Ca2CeO4 [Pbam, orthorhombic] | the study of doping limits (r2SCAN, against HSE06's band edges) | n-type doping limit below the conduction band minimum 0.61 eV
Hf3AlC [Cmcm], dilute Bi solute | r2SCAN | bismuth heat of solution -0.78 eV | enthalpy of dissolution per Bi atom at saturation -0.20 eV | ΔV per Bi atom 5.6 Å³
BeGeN2 [C222, orthorhombic] | r2SCAN | static dielectric constant for point-charge screening 9.2
Na2SiTeO6 [R3], neutral O vacancy | HSE06 | ΔM_tot per vacancy 0.00 μB
Hf6N8Sc [Fm-3m, cubic] | r2SCAN | formation energy per atom -1.95 eV per atom
CaGe3Rh [I4mm, tetragonal] | r2SCAN | formation energy per atom -0.56 eV per atom
CoGe4Ni3 [Pm, monoclinic], (11-1)-oriented surface, spin-paired calculation | PBEsol | γ_surf 1.73 J m-2
N16Pa15Zr [Im-3m, cubic] | r2SCAN | calculated band-gap energy 0.00 eV